[scalar-relativistic PBE0] an isolated pair of neutral Fe and Ir atoms, lowest electronic state found, relative to the separate atoms (remark: not checked against measurements): interaction energy (0.7 Å apart) = 718.4 eV, interaction energy (0.8 Å apart) = 402.6 eV, interaction energy (0.9 Å apart) = 233.1 eV
[DD-PBE0 on HSE06 geometries] θ-aluminum oxide, aluminum–oxygen divacancy (V_{Al}–V_{O}), charge 0, spin 1/2, on the Al site with 4 O at a mean 1.77 Å and the O site with 3 Al at a mean 1.83 Å, about Cs symmetry, nucleus: Al with 4 O at 1.73 to 1.80 Å, 3.21 Å from the atom with the most spin (remark: the isotropic part lacks core polarization): isotropic ²⁷Al hyperfine coupling a = -0.39 MHz, axial ²⁷Al hyperfine coupling b (A∥ = a + 2b) = 0.60 MHz